Within r2SCAN+rVV10, monoclinic Cu2CdGeTeSe3 (Cm) is found to have a bulk modulus of 63 GPa.
rhombohedral hafnium vanadium iodide HfVI6 (R3) was studied in r2SCAN+U, where its bulk modulus equals 9 GPa.
Within r2SCAN+U+rVV10, Ruddlesden–Popper Sr4Ti3O10 is found to have a bulk modulus of 167 GPa.
Within r2SCAN+rVV10, UO2(OH)2 (Pbca) is found to have a bulk modulus of 41 GPa.